Calculated properties

1. HfVGeO6 [P3m1], at 10 GPa: DFT-PBE DOS within ~0.2 eV of EF 0.515 states/eV per atom, spin polarisation of the electronic states near the Fermi level 100 %, maximum site-projected spin moment 0.990 μ_B
2. trigonal WMoN2 [P-3m1, No. 164]: LAK DOS within ~0.2 eV of EF 0.435 states/eV per atom, average vF 7.443 10⁵ m/s
3. tetragonal HfCoNiSi2 [I-4m2, No. 119], under biaxial strain of +2.4% in the (001) plane: DFT-PBEsol DOS within ~0.2 eV of EF 0.825 states/eV per atom, energy difference ΔE with respect to the unstrained lattice 11.03 meV per atom, mean in-plane stress (negative in compression) 5.300 GPa
4. tetragonal HfTaN2 [P4/mmm, No. 123], fixed HfWN2 cell: DFT-PBE DOS within ~0.2 eV of EF 0.386 states/eV per atom, average vF 9.353 10⁵ m/s
5. C16 Zr2Rh: DFT-r2SCAN DOS within ~0.2 eV of EF 1.289 states/eV per atom
6. Heusler MoCo2Si [Fm-3m]: AM05 DOS within ~0.2 eV of EF 1.699 states/eV per atom, average vF 1.771 10⁵ m/s, spin polarisation of the electronic states near the Fermi level -39.01 %, maximum site-projected spin moment 0.655 μ_B
7. tetragonal Hg5STe4 [I4/mmm, No. 139], fixed Pb5STe4 cell: DFT-PBE DOS within ~0.2 eV of EF 0.720 states/eV per atom
8. monoclinic AlW2Mo3 [Pm, No. 6]: DFT-r2SCAN DOS within ~0.2 eV of EF 0.504 states/eV per atom
9. tetragonal Hf2NbCN2 [I4mm, No. 107]: DFT-PBEsol DOS within ~0.2 eV of EF 0.290 states/eV per atom, directionally averaged bare plasma frequency 6.758 eV, ωp (basal plane) 7.827 eV, Drude plasma energy ħω_p along the c axis 3.807 eV, ⟨ρλ⟩ (orientational average) 8.869 10⁻¹⁶ Ω m², basal-plane resistivity scaling figure of merit (ρ0λ) 6.854 10⁻¹⁶ Ω m²
10. Al2PSb [P4/mmm], at 6 GPa: DFT-PBE DOS within ~0.2 eV of EF 0.486 states/eV per atom
11. trigonal Ga2Al2N3As [P3m1, No. 156], applied [0001]–[1-100] shear of +3.6%: PBE+D3(BJ) (remark: doubtful: the average over energy may be far from the value at the Fermi level itself, and can even change the other way) DOS within ~0.2 eV of EF 0.115 states/eV per atom
12. trigonal CoNi2Si6 [P-3m1, No. 164], uniaxially strained by +2.4% along [0001]: DFT (LDA) DOS within ~0.2 eV of EF 0.193 states/eV per atom
13. Hf2GeSiTe2 [P-4m2], +1% biaxial strain in the (001) plane: DFT-PBEsol (remark: doubtful) DOS within ~0.2 eV of EF 0.120 states/eV per atom, energy difference ΔE with respect to the unstrained lattice 1.839 meV per atom, mean in-plane stress (negative in compression) 0.667 GPa
14. Ta3Nb3Si4 [Amm2], +1.6% biaxial strain in the (001) plane, other dimensions held: DFT-PBE DOS within ~0.2 eV of EF 0.642 states/eV per atom, energy difference ΔE with respect to the unstrained lattice 10.93 meV per atom, mean in-plane stress (negative in compression) 6.866 GPa
15. cubic YCl [Pm-3m, No. 221]: DFT (LDA) DOS within ~0.2 eV of EF 0.435 states/eV per atom, average vF 7.281 10⁵ m/s, relative total energy (R-3m phase taken as zero) 345.9 meV per atom
16. 1T-IrTe2: LDA (VWN) DOS within ~0.2 eV of EF 0.590 states/eV per atom, average vF 5.699 10⁵ m/s
17. CdSiSeTe2, nanosheet: WC (remark: doubtful) DOS within ~0.2 eV of EF 0.371 states/eV per atom
18. monoclinic WV3Si2Ge2 [Pm, No. 6], applied [010]–[100] shear of +1.5%: rSCAN DOS within ~0.2 eV of EF 0.584 states/eV per atom
19. cubic LiRhAl2 [Fm-3m, No. 225]: DFT-PBE DOS within ~0.2 eV of EF 0.377 states/eV per atom, average vF 8.133 10⁵ m/s
20. ScTiC2 [R-3m]: DFT-PBEsol DOS within ~0.2 eV of EF 0.431 states/eV per atom, average vF 5.646 10⁵ m/s
21. rhombohedral InAlAsSb [R3m, No. 160], applied [0001]–[11-20] shear of +4.5%: DFT-PBEsol (remark: doubtful) DOS within ~0.2 eV of EF 0.042 states/eV per atom
22. orthorhombic RuCoPtNi [Pmmm, No. 47], fixed FeCoPtNi cell: DFT-PBE DOS within ~0.2 eV of EF 1.586 states/eV per atom, average vF 2.730 10⁵ m/s, spin polarisation of the electronic states near the Fermi level -9.13 %, maximum site-projected spin moment 1.365 μ_B
23. Hf2Zr2WC5 [R-3m], +1% biaxial strain in the (0001) plane, other dimensions held: DFT-PBE DOS within ~0.2 eV of EF 0.228 states/eV per atom
24. Ti5C2N3 [R-3m], +1% biaxial strain in the (0001) plane: DFT-PBE DOS within ~0.2 eV of EF 0.295 states/eV per atom